Simulation summary

At the r²SCAN+rVV10 level, SrAl2Se2S2 [Cccm] shows a S NQCC (absolute value) of 7.97 MHz and a highest zero-field quadrupole resonance frequency of the S nuclei of 4.29 MHz. According to DFT-r2SCAN, CaSnO2S [P4mm] has a S NQCC (absolute value) of 24.8 MHz and a highest zero-field quadrupole resonance frequency of the S nuclei of 12.4 MHz. According to r²SCAN+rVV10, AlBrCl3Cu [P1] has an Al NQCC (absolute value) of 0.950 MHz, a highest zero-field quadrupole resonance frequency of the Al nuclei of 0.280 MHz, a principal EFG component V_zz at the Br site of 24.8 ×10²¹ V/m², an asymmetry parameter of the electric field gradient at Br of 0.88, a Br NQCC (absolute value) of 185 MHz and a highest zero-field quadrupole resonance frequency of the Br nuclei of 104 MHz. According to DFT-r2SCAN, Cu3MnS4 [I-42m] has a S NQCC (absolute value) of 0.641 MHz and a highest zero-field quadrupole resonance frequency of the S nuclei of 0.340 MHz. According to DFT-r2SCAN, ScZrPd2Zn2 [P-3m1] has a Zr NQCC (absolute value) of 15.0 MHz, a highest zero-field quadrupole resonance frequency of the Zr nuclei of 4.50 MHz, a principal EFG component V_zz at the Pd site of 12.3 ×10²¹ V/m², an asymmetry parameter of the electric field gradient at Pd of 0.00, a Pd NQCC (absolute value) of 196 MHz and a highest zero-field quadrupole resonance frequency of the Pd nuclei of 58.9 MHz. According to DFT-r2SCAN, CuLa3O [Pnma] has an O NQCC (absolute value) of 0.612 MHz and a highest zero-field quadrupole resonance frequency of the O nuclei of 0.181 MHz. According to DFT-r2SCAN, As2HfNbTe2 [Imm2] has a Nb NQCC (absolute value) of 46.0 MHz, a highest zero-field quadrupole resonance frequency of the Nb nuclei of 7.33 MHz, a principal EFG component V_zz at the As site of 14.9 ×10²¹ V/m², an asymmetry parameter of the electric field gradient at As of 0.26, an As NQCC (absolute value) of 112 MHz and a highest zero-field quadrupole resonance frequency of the As nuclei of 56.5 MHz. According to r²SCAN+rVV10, MnC6O2N6H8 [C2/m] has an O NQCC (absolute value) of 10.7 MHz and a highest zero-field quadrupole resonance frequency of the O nuclei of 2.92 MHz. According to r²SCAN+rVV10, CsHgNaSe2 [Cmme] has a Na NQCC (absolute value) of 0.924 MHz, a highest zero-field quadrupole resonance frequency of the Na nuclei of 0.502 MHz, a principal EFG component V_zz at the Se site of 35.2 ×10²¹ V/m² and an asymmetry parameter of the electric field gradient at Se of 0.02. According to DFT-r2SCAN, Au3CaCu [I4mm] has a Cu NQCC (absolute value) of 26.6 MHz and a highest zero-field quadrupole resonance frequency of the Cu nuclei of 13.3 MHz. At the DFT-r2SCAN level, IrRhY2Zn [Imm2] shows a Zn NQCC (absolute value) of 30.6 MHz and a highest zero-field quadrupole resonance frequency of the Zn nuclei of 8.87 MHz. According to DFT-r2SCAN, Hf2ZrCu6 [P6/mmm] has a Zr NQCC (absolute value) of 29.6 MHz, a highest zero-field quadrupole resonance frequency of the Zr nuclei of 8.87 MHz, a principal EFG component V_zz at the Cu site of 6.29 ×10²¹ V/m², an asymmetry parameter of the electric field gradient at Cu of 0.03, a Cu NQCC (absolute value) of 33.4 MHz and a highest zero-field quadrupole resonance frequency of the Cu nuclei of 16.7 MHz.